DFT results

When CdI2-type TiTe2 (+3% shear strain between [1-100] and [11-20]) is calculated with LDA+SOC, the D(E) averaged from about 0.2 eV below to about 0.2 eV above EF is 0.531 states/eV per atom and the avg. Fermi velocity vF is 3.785 10⁵ m/s.